r2SCAN+rVV10 run on rhombohedral Cl1 H1 I1 Pa1 (R3m) finished: imaginary dielectric function ε_2 (interband only) at 0.5 eV = 8.5, imaginary dielectric function ε_2 (interband only) at 0.75 eV = 9.4, imaginary dielectric function ε_2 (interband only) at 1 eV = 17, imaginary dielectric function ε_2 (interband only) at 1.25 eV = 4.9, imaginary dielectric function ε_2 (interband only) at 1.5 eV = 1.6, imaginary dielectric function ε_2 (interband only) at 2 eV = 1.2
r2SCAN run on MgRu2Ge2 (P4/mbm) finished: imaginary dielectric function ε_2 (interband only) at 0.5 eV = 38, imaginary dielectric function ε_2 (interband only) at 0.75 eV = 27, imaginary dielectric function ε_2 (interband only) at 1 eV = 26, imaginary dielectric function ε_2 (interband only) at 1.25 eV = 26, imaginary dielectric function ε_2 (interband only) at 1.5 eV = 18, imaginary dielectric function ε_2 (interband only) at 2 eV = 13
r2SCAN run on orthorhombic La-Sc-Zn compound La6ScZn5 (Cmmm) finished: imaginary dielectric function ε_2 (interband only) at 3 eV = 8.8, imaginary dielectric function ε_2 (interband only) at 5 eV = 5.2
r2SCAN run on orthorhombic Mg-Zn-Ga compound Mg5ZnGa6 (Immm) finished: imaginary dielectric function ε_2 (interband only) at 3 eV = 11, imaginary dielectric function ε_2 (interband only) at 5 eV = 2.0
r2SCAN run on Y3RhGa3 (C2/m) finished: imaginary dielectric function ε_2 (interband only) at 3 eV = 9.4, imaginary dielectric function ε_2 (interband only) at 5 eV = 8.3
r2SCAN run on ScCuSn2 (Cmcm) finished: imaginary dielectric function ε_2 (interband only) at 3 eV = 15, imaginary dielectric function ε_2 (interband only) at 5 eV = 8.5
r2SCAN run on cubic Am-Pd compound AmPd2 (Fd-3m) finished: imaginary dielectric function ε_2 (interband only) at 0.5 eV = 44, imaginary dielectric function ε_2 (interband only) at 0.75 eV = 34, imaginary dielectric function ε_2 (interband only) at 1 eV = 35, imaginary dielectric function ε_2 (interband only) at 1.25 eV = 26, imaginary dielectric function ε_2 (interband only) at 1.5 eV = 30, imaginary dielectric function ε_2 (interband only) at 2 eV = 24
r2SCAN run on tetragonal NiRhZnGe (nickel rhodium zinc germanide) (I-4m2) finished: imaginary dielectric function ε_2 (interband only) at 3 eV = 10, imaginary dielectric function ε_2 (interband only) at 5 eV = 12
r2SCAN run on orthorhombic Y-Ti-Pt-In compound Y2TiPt2In3 (Amm2) finished: imaginary dielectric function ε_2 (interband only) at 3 eV = 13, imaginary dielectric function ε_2 (interband only) at 5 eV = 7.7
r2SCAN run on tetragonal C1 N1 Ta2 (P4/mmm) finished: imaginary dielectric function ε_2 (interband only) at 3 eV = 3.7, imaginary dielectric function ε_2 (interband only) at 5 eV = 8.0
r2SCAN run on V2RhAl2 (I4/mmm) finished: imaginary dielectric function ε_2 (interband only) at 3 eV = 15, imaginary dielectric function ε_2 (interband only) at 5 eV = 9.2
r2SCAN run on orthorhombic FeNp2N3 (iron neptunium nitride) (Immm) finished: imaginary dielectric function ε_2 (interband only) at 0.5 eV = 30, imaginary dielectric function ε_2 (interband only) at 0.75 eV = 21, imaginary dielectric function ε_2 (interband only) at 1 eV = 19, imaginary dielectric function ε_2 (interband only) at 1.25 eV = 17, imaginary dielectric function ε_2 (interband only) at 1.5 eV = 16, imaginary dielectric function ε_2 (interband only) at 2 eV = 8.5
r2SCAN run on monoclinic Fe1 P6 Si1 (C2/m) finished: imaginary dielectric function ε_2 (interband only) at 3 eV = 18, imaginary dielectric function ε_2 (interband only) at 5 eV = 20
r2SCAN run on tetragonal Mg-V-Ni compound MgV2Ni9 (P4/mmm) finished: imaginary dielectric function ε_2 (interband only) at 3 eV = 16, imaginary dielectric function ε_2 (interband only) at 5 eV = 6.2
r2SCAN run on D0c Pt3Al finished: imaginary dielectric function ε_2 (interband only) at 3 eV = 16, imaginary dielectric function ε_2 (interband only) at 5 eV = 6.8
r2SCAN run on hexagonal Zr-Rh-In compound Zr6RhIn2 (P-62m) finished: imaginary dielectric function ε_2 (interband only) at 0.5 eV = 67, imaginary dielectric function ε_2 (interband only) at 0.75 eV = 38, imaginary dielectric function ε_2 (interband only) at 1 eV = 28, imaginary dielectric function ε_2 (interband only) at 1.25 eV = 24, imaginary dielectric function ε_2 (interband only) at 1.5 eV = 22, imaginary dielectric function ε_2 (interband only) at 2 eV = 20
r2SCAN run on hexagonal Ge2 Mg3 Ru3 Si1 (P-62m) finished: imaginary dielectric function ε_2 (interband only) at 3 eV = 19, imaginary dielectric function ε_2 (interband only) at 5 eV = 6.6
r2SCAN run on Cu3Ag (P21/m) finished: imaginary dielectric function ε_2 (interband only) at 0.5 eV = 57, imaginary dielectric function ε_2 (interband only) at 0.75 eV = 18, imaginary dielectric function ε_2 (interband only) at 1 eV = 7.0, imaginary dielectric function ε_2 (interband only) at 1.25 eV = 3.4, imaginary dielectric function ε_2 (interband only) at 1.5 eV = 2.2, imaginary dielectric function ε_2 (interband only) at 2 eV = 6.9
r2SCAN run on cubic Sc-Mg-Zr-Zn compound ScMgZrZn (F-43m) finished: imaginary dielectric function ε_2 (interband only) at 3 eV = 12, imaginary dielectric function ε_2 (interband only) at 5 eV = 5.0
r2SCAN run on hexagonal Y-Ir-Ga-Sn compound Y3IrGa3Sn2 (P-62m) finished: imaginary dielectric function ε_2 (interband only) at 3 eV = 18, imaginary dielectric function ε_2 (interband only) at 5 eV = 7.9
r2SCAN run on SrFeAl9 (P63/mmc) finished: imaginary dielectric function ε_2 (interband only) at 3 eV = 22, imaginary dielectric function ε_2 (interband only) at 5 eV = 5.9
r2SCAN run on orthorhombic Hf-Ti-Fe compound HfTiFe (Imma) finished: imaginary dielectric function ε_2 (interband only) at 3 eV = 15, imaginary dielectric function ε_2 (interband only) at 5 eV = 7.8
r2SCAN run on tetragonal Sr2CuZn3Ge4 (strontium copper zinc germanide) (P-4m2) finished: imaginary dielectric function ε_2 (interband only) at 0.5 eV = 79, imaginary dielectric function ε_2 (interband only) at 0.75 eV = 34, imaginary dielectric function ε_2 (interband only) at 1 eV = 21, imaginary dielectric function ε_2 (interband only) at 1.25 eV = 12, imaginary dielectric function ε_2 (interband only) at 1.5 eV = 8.4, imaginary dielectric function ε_2 (interband only) at 2 eV = 13
r2SCAN run on monoclinic Cu-Au-Ga compound Cu7Au3Ga4 (C2/m) finished: imaginary dielectric function ε_2 (interband only) at 3 eV = 11, imaginary dielectric function ε_2 (interband only) at 5 eV = 6.3
r2SCAN run on orthorhombic Zr-Pd-Ag compound Zr4PdAg (Cmmm) finished: imaginary dielectric function ε_2 (interband only) at 0.5 eV = 39, imaginary dielectric function ε_2 (interband only) at 0.75 eV = 54, imaginary dielectric function ε_2 (interband only) at 1 eV = 37, imaginary dielectric function ε_2 (interband only) at 1.25 eV = 31, imaginary dielectric function ε_2 (interband only) at 1.5 eV = 32, imaginary dielectric function ε_2 (interband only) at 2 eV = 29
r2SCAN run on CaPdAg2 (Cmcm) finished: imaginary dielectric function ε_2 (interband only) at 3 eV = 8.2, imaginary dielectric function ε_2 (interband only) at 5 eV = 3.8
r2SCAN run on tetragonal Zr-Pd compound ZrPd7 (I4/mmm) finished: imaginary dielectric function ε_2 (interband only) at 0.5 eV = 49, imaginary dielectric function ε_2 (interband only) at 0.75 eV = 33, imaginary dielectric function ε_2 (interband only) at 1 eV = 40, imaginary dielectric function ε_2 (interband only) at 1.25 eV = 38, imaginary dielectric function ε_2 (interband only) at 1.5 eV = 34, imaginary dielectric function ε_2 (interband only) at 2 eV = 32
r2SCAN run on tetragonal Pd-Ag compound PdAg3 (I4/mmm) finished: imaginary dielectric function ε_2 (interband only) at 0.5 eV = 5.6, imaginary dielectric function ε_2 (interband only) at 0.75 eV = 5.4, imaginary dielectric function ε_2 (interband only) at 1 eV = 14, imaginary dielectric function ε_2 (interband only) at 1.25 eV = 6.0, imaginary dielectric function ε_2 (interband only) at 1.5 eV = 7.1, imaginary dielectric function ε_2 (interband only) at 2 eV = 9.5
r2SCAN+rVV10 run on monoclinic AuRhTe4 (gold rhodium telluride) (P2/m) finished: imaginary dielectric function ε_2 (interband only) at 0.5 eV = 8.8, imaginary dielectric function ε_2 (interband only) at 0.75 eV = 15, imaginary dielectric function ε_2 (interband only) at 1 eV = 29, imaginary dielectric function ε_2 (interband only) at 1.25 eV = 31, imaginary dielectric function ε_2 (interband only) at 1.5 eV = 26, imaginary dielectric function ε_2 (interband only) at 2 eV = 27
r2SCAN run on tetragonal Ti-Mn-Rh compound TiMnRh2 (P4/mmm) finished: imaginary dielectric function ε_2 (interband only) at 0.5 eV = 32, imaginary dielectric function ε_2 (interband only) at 0.75 eV = 36, imaginary dielectric function ε_2 (interband only) at 1 eV = 54, imaginary dielectric function ε_2 (interband only) at 1.25 eV = 42, imaginary dielectric function ε_2 (interband only) at 1.5 eV = 30, imaginary dielectric function ε_2 (interband only) at 2 eV = 23
r2SCAN run on orthorhombic Cu-Ga-Al compound CuGaAl2 (Cmcm) finished: imaginary dielectric function ε_2 (interband only) at 0.5 eV = 65, imaginary dielectric function ε_2 (interband only) at 0.75 eV = 67, imaginary dielectric function ε_2 (interband only) at 1 eV = 67, imaginary dielectric function ε_2 (interband only) at 1.25 eV = 50, imaginary dielectric function ε_2 (interband only) at 1.5 eV = 48, imaginary dielectric function ε_2 (interband only) at 2 eV = 32
r2SCAN run on monoclinic Ca-Mg-Sn compound Ca3Mg2Sn4 (C2/m) finished: imaginary dielectric function ε_2 (interband only) at 0.5 eV = 3.8, imaginary dielectric function ε_2 (interband only) at 0.75 eV = 7.2, imaginary dielectric function ε_2 (interband only) at 1 eV = 10, imaginary dielectric function ε_2 (interband only) at 1.25 eV = 12, imaginary dielectric function ε_2 (interband only) at 1.5 eV = 15, imaginary dielectric function ε_2 (interband only) at 2 eV = 24